Calculated properties

Task: estimate the GFN1-xTB (tight binding) result for Nb substituting for Mo in TiMoS4 [P-6m2] (1 in 4).
Answer: average DOS within approximately ±0.4 eV of the Fermi level 0.691 states/eV per atom

Q: What does DFT-PBEsol give for Ta3Nb2VN6 [P321, trigonal]?
A: The average DOS within approximately ±0.4 eV of the Fermi level is 0.161 states/eV per atom and the ΔE_mix vs. P321 TaNbN2 and P321 TaVN2 is -1.901 meV atom⁻¹.

Q: What does DFT-PBEsol give for a substitutional Zn impurity at the Al site in B2 AlNi (1 out of 16)?
A: The average DOS within approximately ±0.4 eV of the Fermi level is 0.455 states/eV per atom.

Experiment gives Au (Fm-3m) a shear modulus of 28.5 GPa (polycrystal, hard drawn), a Young's modulus of 81 GPa (hard), a C11 of 192.44 GPa (single crystal, 296.5 K), a C12 of 157 GPa (single crystal, 298 K, adiabatic) and a C44 of 42 GPa (fcc, 298 K).
Task: estimate the DFT-PBEsol result for gold [Fm-3m, cubic].
Answer: average DOS within approximately ±0.4 eV of the Fermi level 0.295 states/eV per atom, arithmetic mean of the Voigt and Reuss shear moduli 27.99 GPa, Young's modulus E in the Hill approximation 79.59 GPa, elastic constant C11 185.0 GPa, elastic constant C12 162.0 GPa and elastic constant C44 49.93 GPa

Task: estimate the r²SCAN+SOC result for a substitutional I impurity at the Te site (next to 1 Hf and 2 Ta) in HfTaTe4 [P2/m, monoclinic] (x_I = 25%).
Answer: average DOS within approximately ±0.4 eV of the Fermi level 0.596 states/eV per atom

Q: What does DFT-r2SCAN give for Ti4Si3Ge [Fmmm, orthorhombic]?
A: The average DOS within approximately ±0.4 eV of the Fermi level is 0.561 states/eV per atom.

Task: estimate the rSCAN result for a substitutional Bi impurity at the W site in Ta2WMo2C5 [P3m1, trigonal] (1 out of 4).
Answer: average DOS within approximately ±0.4 eV of the Fermi level 0.377 states/eV per atom

Task: estimate the DFT-PBE result for Al substituting for Ge (site 1 of 2) in CuGaGe2O6 [R3] (1 in 8).
Answer: average DOS within approximately ±0.4 eV of the Fermi level 0.187 states/eV per atom